Computed values

Formula  Symmetry  System  Method  Volume [Å³ per atom]
AgBi4Te7  P-3m1  -  r2SCAN+D4  33.2
KNb12S16  P-3  no spin  r2SCAN  19.0
TiMoB  Cmcm  -  r2SCAN  12.2
BaSrCaWO6  Cm  -  r2SCAN  14.4
NbZrSrBaO6  F-43m  -  PBEsol  13.8
Li6Si  R-3m  -  r2SCAN  16.7
VZrGe  I4/mmm  -  PBEsol  16.4
SnTi2CaO6  Pmn21  -  r2SCAN  11.9
Li5Fe3Ti2O10  P1  -  r2SCAN+U  9.2
HfNb2Mo  Fm-3m  -  r2SCAN  18.0
ordered LaTe0.25S0.75  P63/mmc  -  r2SCAN+rVV10  27.3
InMgF5  C2/c  -  r2SCAN  13.1